DFT results

[HSE] hexagonal Y₄As₃Te [P6₃/mmc], neutral missing As atom (v(As)) (site 1 of 2), 48-atom simulation cell, with respect to the elemental phases (remark: doubtful: it includes the strain energy of another functional's geometry): formation energy = 4.04 eV
[GGA-PBEsol] trigonal In₃PSb₂ [P3̄m1], neutral P antisite on the Sb site (P(Sb)), 24-atom simulation cell, with respect to the elemental phases: formation energy = 0.14 eV